* Sr2WO5 [P21/c]: r2SCAN meta-GGA volume 17.2 Å³ per atom
* HfZr3C2 [P63/mmc]: r2SCAN meta-GGA theoretical band gap 0.00 eV
* YNiRuIrPdZn [Cm]: r2SCAN meta-GGA volume 15.6 Å³ per atom
* MgSiF6 [R-3]: r2SCAN meta-GGA energy of formation -3.61 eV per atom